Calculated properties

[r²SCAN+rVV10] freestanding (110)-oriented ZrO2 thin film 8 cation layers thick, cut from the ferroelectric orthorhombic Pca2_1 phase, polar axis along c, 4 H2O adsorbed on each surface per 37 Å² cell (remark: not checked against measurements): out-of-plane distance between metal-ion layers 1 and 2, numbered from each free surface and averaged over the two = 1.621 Å, out-of-plane distance between metal-ion layers 2 and 3, numbered from each free surface and averaged over the two = 2.030 Å, out-of-plane distance between metal-ion layers 3 and 4, numbered from each free surface and averaged over the two = 1.624 Å, out-of-plane distance between metal-ion layers 4 and 5, numbered from each free surface and averaged over the two = 2.038 Å
[r²SCAN+rVV10] a free-standing (010) film of 6 cation layers cut from polar orthorhombic (Pca21) HfO2, polar axis c, with 4 H2O taken up on each face per 26 Å² cell (remark: not checked against measurements): out-of-plane distance between metal-ion layers 1 and 2, numbered from each free surface and averaged over the two = 2.296 Å, out-of-plane distance between metal-ion layers 2 and 3, numbered from each free surface and averaged over the two = 2.687 Å, out-of-plane distance between metal-ion layers 3 and 4, numbered from each free surface and averaged over the two = 2.323 Å